Simulation summary

Crystal & Symmetry & System & Method & Sn isomer shift relative to CaSnO3 or SnO2 [mm/s] & ΔE_Q(Sn) [mm/s] & Electric field gradient V_zz at Sn [×10²¹ V/m²] & Asymmetry parameter η of the Sn EFG tensor \\
\hline
AuNiSn2 & P-3m1 & 119Sn Mössbauer resonance & DFT (r2SCAN) & 1.91 & -0.62 & 7.45 & 0.00 \\
Sb7SnZr4 & Pm & 119Sn Mössbauer resonance & DFT (r2SCAN) & 2.07 & 2.22 & -26.8 & 0.02 \\